{"compound": "thorium tin oxide Th2SnO2", "space_group": "I4/mmm, #139", "method": "r²SCAN", "calculated band-gap energy [eV]": 0.00}
{"compound": "Li3Fe2(PO4)3", "space_group": "P21/c, #14", "method": "r2SCAN+U", "calculated band-gap energy [eV]": 2.89}
{"compound": "ZrSnF8", "space_group": "P42/m", "method": "HSE", "calculated band-gap energy [eV]": 7.70}
{"compound": "GeMo2O7", "space_group": "P21/c, #14", "method": "r2SCAN+rVV10", "calculated band-gap energy [eV]": 0.00}
{"compound": "Zn2FeScO5", "space_group": "Pm", "method": "r2SCAN+U", "calculated band-gap energy [eV]": 1.82}
{"compound": "Hf-Mn-In compound Hf4Mn2In5", "space_group": "P2/m, #10", "method": "r²SCAN", "calculated band-gap energy [eV]": 0.00}
{"compound": "Ge2ON2", "space_group": "Cmc21", "method": "HSE", "calculated band-gap energy [eV]": 4.43}
{"compound": "manganese ruthenium selenide MnRu2Se5", "space_group": "Pca21, #29", "method": "r2SCAN+rVV10", "calculated band-gap energy [eV]": 0.57}
{"compound": "Sr7Ga20O34Cl6", "space_group": "R-3, #148", "method": "r²SCAN", "calculated band-gap energy [eV]": 3.18}
{"compound": "Mg2SiO4", "space_group": "Imm2, #44", "method": "r²SCAN", "calculated band-gap energy [eV]": 4.45, "lab value": "Mg2SiO4 (forsterite, Pnma): band gap = 8.8 eV (298 K, approximate value)"}
{"compound": "Bi2O3(SeO4)", "space_group": "P21, #4", "method": "HSE", "calculated band-gap energy [eV]": 1.66}
{"compound": "Ag3CuTeS", "space_group": "I41md, #109", "method": "HSE06+D3", "calculated band-gap energy [eV]": 0.73}
{"compound": "Cu5Ti5Ta4VO25", "space_group": "P21, #4", "method": "HSE", "calculated band-gap energy [eV]": 1.70}
{"compound": "CrSeI", "space_group": "P3m1, #156", "method": "HSE", "calculated band-gap energy [eV]": 0.98}
{"compound": "LaBO3", "space_group": "Pnma, #62", "method": "DD-r2SCANH with spin-orbit coupling", "calculated band-gap energy [eV]": 8.08}
{"compound": "sodium mercury oxide NaHg2O2", "space_group": "P-1, #2", "method": "r²SCAN", "calculated band-gap energy [eV]": 1.44}
{"compound": "SiI3", "space_group": "R-3, #148", "method": "HSE", "calculated band-gap energy [eV]": 3.88}
{"compound": "YRu3P4", "space_group": "P-1", "system": "no spin", "method": "r2SCAN+rVV10", "calculated band-gap energy [eV]": 0.00}
{"compound": "Bi4Fe2O9", "space_group": "R3", "method": "HSE", "calculated band-gap energy [eV]": 3.03}
{"compound": "Sc4SiS3", "space_group": "I4/mmm, #139", "method": "r²SCAN", "calculated band-gap energy [eV]": 0.00}
{"compound": "ZnGa2GeP4", "space_group": "I-4, #82", "method": "DD-RSH-CAM with spin-orbit coupling", "calculated band-gap energy [eV]": 1.74}
{"compound": "Y2ScZrO5N", "space_group": "P1, #1", "method": "r²SCAN", "calculated band-gap energy [eV]": 3.79}
{"compound": "hafnium titanium oxide HfTi3O5", "space_group": "Imm2, #44", "method": "r2SCAN+U", "calculated band-gap energy [eV]": 0.00}
{"compound": "NbAsO3", "space_group": "P-1", "method": "r2SCAN+rVV10", "calculated band-gap energy [eV]": 0.00}
{"compound": "Ba2Mn2P3H", "space_group": "Cmcm", "method": "HSE", "calculated band-gap energy [eV]": 1.01}
{"compound": "platinum gallium sulfide PtGa2S4", "space_group": "C2/m, #12", "system": "spin-unpolarized", "method": "r2SCAN+rVV10", "calculated band-gap energy [eV]": 0.92}
{"compound": "TiSbCO5", "space_group": "C2/m, #12", "method": "r2SCAN+U+rVV10", "calculated band-gap energy [eV]": 2.15}
{"compound": "copper nickel tungsten sulfide Cu2NiWS5", "space_group": "P-3m1, #164", "method": "r2SCAN+rVV10", "calculated band-gap energy [eV]": 0.00}
{"compound": "ZnCO3·5H2O", "space_group": "P1, #1", "method": "HSE", "calculated band-gap energy [eV]": 6.19}
{"compound": "indium sulfide In2S3", "space_group": "I41/amd, #141", "method": "r2SCANh", "calculated band-gap energy [eV]": 2.01, "lab value": "band gap = 2.0 eV (β)"}
{"compound": "CrIr2O7", "space_group": "Cmc21", "method": "r2SCAN+rVV10", "calculated band-gap energy [eV]": 0.00}
{"compound": "zinc molybdenum nitride ZnMoN2", "space_group": "P63mc, #186", "method": "HSE", "calculated band-gap energy [eV]": 0.55}